Q: What does r²SCAN give for TaV₄ (space group R3̄m, #166)?
A: The calculated energy gap is 0.00 eV.

Q: What does HSE give for Al₅N₂P₂As (space group R3m, #160) (uniaxial strain ∥ [11̄00]: -1%)?
A: The calculated energy gap is 0.00 eV.

Q: What does DD-r2SCANH+SOC give for AlBiF₆ (space group R3̄, #148) (at 16 GPa)?
A: The calculated energy gap is 8.04 eV.

Q: What does HSE give for Sn₂Zn₂SrBa (space group P3̄m1, #164)?
A: The calculated energy gap is 0.00 eV.